At the PBE level, the (10-10) surface of TiTaC2 in R-3m (4.5 Å film) (remark: doubtful: it includes the strain energy of another functional's geometry) shows a surface energy of 4.15 J/m². At the LDA level, the (110) surface of tetragonal MoGeSi in I4mm (slab thickness = 11.5 Å) (remark: doubtful: it includes the strain energy of another functional's geometry) shows a surface energy of 2.33 J/m². At the MACE-MPA-0 (machine-learned potential) level, the (10$\bar{1}$0) surface of trigonal CoNi$_{2}$Al$_{3}$ in P$\bar{3}$m1 (slab thickness = 14.0 Å) shows a surface energy of 1.96 J/m². At the PET-OMAD-S (machine-learned potential) level, the (100) surface of tetragonal Cs$_{5}$Sr$_{2}$BiSb$_{2}$ in I4mm (slab thickness = 6.0 Å) (remark: doubtful: the cells may differ in a second way, such as a distortion that only some of them made, so their differences needn't come from the stated change) shows a surface energy of 0.20 J/m². At the PET-MAD-S 1.6 (machine-learned potential) level, the (10$\bar{1}$0) surface of rhombohedral TaNb$_{2}$N$_{3}$ in R32 (slab thickness = 8.8 Å) shows a surface energy of 3.36 J/m². According to MACE-MPA-0+D3(BJ) (machine-learned potential), the (001) surface of orthorhombic Sc$_{2}$TaNbO$_{8}$ in Immm (slab thickness = 6.8 Å) has a surface energy of 0.71 J/m². In experiments on LiF (Fm-3m), the surface energy is 0.34 J/m² (single crystal). At the SevenNet-0 (machine-learned potential) level, the (110) surface of LiF in Fm-3m (15.6 Å film) shows a surface energy of 0.67 J/m². At the PET-OMAD-S (machine-learned potential) level, the (101) surface of Bi2O2Se in I4/mmm (11.1 Å film) shows a surface energy of 0.52 J/m². At the PBE level, the (10$\bar{1}$0) surface of rhombohedral ordered Hf$_{0.5}$Zr$_{0.5}$C in R$\bar{3}$m (slab thickness = 5.7 Å) (remark: doubtful: it includes the strain energy of another functional's geometry) shows a surface energy of 3.82 J/m². At the PBEsol level, the (11-20) surface of BaZrO2 in R3m (7.5 Å film) (remark: doubtful: it includes the strain energy of another functional's geometry) shows a surface energy of 0.21 J/m². At the PBE level, the (11$\bar{2}$0) surface of rhombohedral HfNb$_{2}$VC$_{4}$ in R3m (slab thickness = 6.3 Å) shows a surface energy of 3.02 J/m². According to PBEsol, the (100) surface of monoclinic ordered Mg$_{0.6}$Zn$_{0.4}$O in C2/m (slab thickness = 17.3 Å) has a surface energy of 2.61 J/m².